Computed values

With DFT (r2SCAN), we obtain for monoclinic Sr-Mg-Pd compound Sr2Mg3Pd2 [C2/m, No. 12] a spectral extent of optical hyperbolicity of 0.00 eV and a mean imaginary dielectric constant ε₂ due to interband transitions at wavelengths of 800 to 2500 nm of 37.

With DFT (r2SCAN), we obtain for hexagonal Sc-Co-Pt compound Sc2Co3Pt [P6_3/mmc, No. 194] a spectral extent of optical hyperbolicity of 0.00 eV and a mean imaginary dielectric constant ε₂ due to interband transitions at wavelengths of 800 to 2500 nm of 45.

With DFT (r2SCAN), we obtain for BaPd6Sn4 [P-6m2] a spectral extent of optical hyperbolicity of 0.00 eV and a mean imaginary dielectric constant ε₂ due to interband transitions at wavelengths of 800 to 2500 nm of 42.

Calculations on monoclinic Au4 Sb2 Te3 [C2/m, No. 12] with r²SCAN+rVV10 yield a spectral extent of optical hyperbolicity of 0.00 eV and a mean imaginary dielectric constant ε₂ due to interband transitions at wavelengths of 800 to 2500 nm of 86.

With DFT (r2SCAN), we obtain for monoclinic Ti-Ta compound TiTa5 [P2_1/m, No. 11] a spectral extent of optical hyperbolicity of 0.00 eV and a mean imaginary dielectric constant ε₂ due to interband transitions at wavelengths of 800 to 2500 nm of 32.

With DFT (r2SCAN), we obtain for Ta2Nb3W2 [C2/m] a spectral extent of optical hyperbolicity of 0.00 eV and a mean imaginary dielectric constant ε₂ due to interband transitions at wavelengths of 800 to 2500 nm of 36.

With DFT (r2SCAN), we obtain for tetragonal Mg-Nb-Zn compound MgNbZn6 [P4/mmm, No. 123] a spectral extent of optical hyperbolicity of 0.00 eV and a mean imaginary dielectric constant ε₂ due to interband transitions at wavelengths of 800 to 2500 nm of 39.

With DFT (r2SCAN), we obtain for monoclinic Y-Cu-Ga compound Y2Cu7Ga3 [P2/m, No. 10] a spectral extent of optical hyperbolicity of 0.00 eV and a mean imaginary dielectric constant ε₂ due to interband transitions at wavelengths of 800 to 2500 nm of 36.

Calculations on tetragonal Rh-Au-In compound Rh4AuIn5 [P4/mmm, No. 123] with DFT (r2SCAN) yield a spectral extent of optical hyperbolicity of 0.00 eV and a mean imaginary dielectric constant ε₂ due to interband transitions at wavelengths of 800 to 2500 nm of 28.

Calculations on orthorhombic Cu-Al compound CuAl [P2_12_12_1, No. 19] with DFT (r2SCAN) yield a spectral extent of optical hyperbolicity of 0.00 eV and a mean imaginary dielectric constant ε₂ due to interband transitions at wavelengths of 800 to 2500 nm of 74.

Calculations on orthorhombic barium gold aluminum silicide Ba2Au6AlSi [Immm, No. 71] with DFT (r2SCAN) yield a spectral extent of optical hyperbolicity of 0.00 eV and a mean imaginary dielectric constant ε₂ due to interband transitions at wavelengths of 800 to 2500 nm of 30.

With r²SCAN+rVV10, we obtain for monoclinic iridium telluride IrTe5 [C2/m, No. 12] a spectral extent of optical hyperbolicity of 0.00 eV and a mean imaginary dielectric constant ε₂ due to interband transitions at wavelengths of 800 to 2500 nm of 43.

With DFT (r2SCAN), we obtain for hexagonal Co-Sn compound CoSn8 [P-62m, No. 189] a spectral extent of optical hyperbolicity of 0.00 eV and a mean imaginary dielectric constant ε₂ due to interband transitions at wavelengths of 800 to 2500 nm of 75.

With DFT (r2SCAN), we obtain for tetragonal strontium gold silicide SrAu2Si2 [P4/nmm, No. 129] a spectral extent of optical hyperbolicity of 0.00 eV and a mean imaginary dielectric constant ε₂ due to interband transitions at wavelengths of 800 to 2500 nm of 25.

With r²SCAN+rVV10, we obtain for orthorhombic Sr-Pd-Bi compound Sr2Pd2Bi3 [Cmcm, No. 63] a spectral extent of optical hyperbolicity of 0.00 eV and a mean imaginary dielectric constant ε₂ due to interband transitions at wavelengths of 800 to 2500 nm of 34.

Calculations on orthorhombic Rh-Pd-In compound RhPd5In6 [Cmmm, No. 65] with DFT (r2SCAN) yield a spectral extent of optical hyperbolicity of 0.00 eV and a mean imaginary dielectric constant ε₂ due to interband transitions at wavelengths of 800 to 2500 nm of 11.